Computed values

## O6 Sc3 Y1 (space group P2$_{1}$/m)
DFT-r2SCAN results
minimum Sc–O interatomic distance: 2.04 angstrom
minimum Y–O interatomic distance: 2.31 angstrom

## Co3 Si5 Tb2 (space group C2/c)
DFT-r2SCAN results
minimum Co–Si interatomic distance: 2.25 angstrom
minimum Tb–Si interatomic distance: 2.85 angstrom

## Bi1 Mn1 O5 P1 (space group P2$_{1}$/c)
r2SCAN+U results
minimum P–O interatomic distance: 1.54 angstrom
minimum Mn–O interatomic distance: 2.10 angstrom
minimum Bi–O interatomic distance: 2.14 angstrom

## S12 V7 (space group C2/m)
r2SCAN+rVV10 results
minimum V–S interatomic distance: 2.34 angstrom

## Ni1 Pd2 Te6 (space group P-31m)
r2SCAN+rVV10 results
minimum Ni–Te interatomic distance: 2.59 angstrom
minimum Pd–Te interatomic distance: 2.71 angstrom

## S3 Sb8 Se9 (space group P-1)
r2SCAN+rVV10 results
minimum Sb–S interatomic distance: 2.46 angstrom
minimum Sb–Se interatomic distance: 2.60 angstrom

## hexagonal ZrP (space group P63/mmc)
DFT-r2SCAN results
minimum Zr–P interatomic distance: 2.59 angstrom

## La1 Rh1 Sr1 (space group R-3m)
r2SCAN+rVV10 results
minimum La–Rh interatomic distance: 2.75 angstrom
minimum Sr–Rh interatomic distance: 3.06 angstrom

## Sr2YTaO6 (space group P21/c)
DFT-r2SCAN results
minimum Ta–O interatomic distance: 1.99 angstrom
minimum Y–O interatomic distance: 2.24 angstrom
minimum Sr–O interatomic distance: 2.51 angstrom

## CaAuSn (space group F-43m)
DFT-r2SCAN results
minimum Au–Sn interatomic distance: 2.94 angstrom
minimum Ca–Au interatomic distance: 2.94 angstrom

## rhombohedral alite (C3S)
DFT-r2SCAN results
minimum Si–O interatomic distance: 1.60 angstrom
minimum Ca–O interatomic distance: 2.27 angstrom

## Ca2 Ir1 Zn1 (space group R3m)
r2SCAN+rVV10 results
minimum Ir–Zn interatomic distance: 2.46 angstrom
minimum Ca–Ir interatomic distance: 3.04 angstrom
minimum Ca–Zn interatomic distance: 3.04 angstrom

## As1 Au1 Te4 (space group C2/m)
r2SCAN+rVV10 results
minimum Au–Te interatomic distance: 2.82 angstrom
minimum As–Te interatomic distance: 2.89 angstrom

## Pd1 Sr4 Tl3 (space group P4/mmm)
DFT-r2SCAN results
minimum Sr–Pd interatomic distance: 3.32 angstrom
minimum Sr–Tl interatomic distance: 3.48 angstrom

## S4 Sc2 Zn1 (space group Fd-3m)
DFT-r2SCAN results
minimum Zn–S interatomic distance: 2.35 angstrom
minimum Sc–S interatomic distance: 2.58 angstrom

## Sb(TeO3)Cl (space group Pnma)
r2SCAN+rVV10 results
minimum Te–O interatomic distance: 1.90 angstrom
minimum Sb–O interatomic distance: 2.01 angstrom
minimum Sb–Cl interatomic distance: 3.00 angstrom